[HSE06] ordered In₀.₂Al₀.₈Sb in I4̄, #82: calculated band gap = 1.72 eV
[PBEsol] Co₃Cd₂B₂ in Cmmm, #65: volume = 11.3 Å³ per atom